- Mn2AgSbTe4 (I-42m, tetragonal): SevenNet-l3i5 (machine-learned potential) (remark: not the ground state) elastic stiffness constant C44 5.87 GPa, polycrystalline Poisson's ratio ν (Hill average) 0.412, aggregate compressional wave velocity V_P 2.763 km s⁻¹, S-wave velocity of the polycrystalline material 1.068 km s⁻¹, Debye temperature (elastic) 111.5 K
- BiCd2AcO6 (R3, rhombohedral), (0001)-plane biaxial strain: -3.6%, cell clamped out of plane: HSE06 theoretical lowest direct bandgap 2.629 eV, hole conductivity effective mass (directional harmonic mean) 2.496 m0, energy relative to the unstrained structure 44.53 meV atom⁻¹, avg. in-plane stress (+ = tension) -13.70 GPa
- ordered GaSbTe2.5Se0.5 (P1, triclinic): mBJ (remark: doubtful) hole conductivity effective mass (directional harmonic mean) 0.551 m0
- CoCa8 (Fm-3m, cubic): PBEsol volume 36 Å3/atom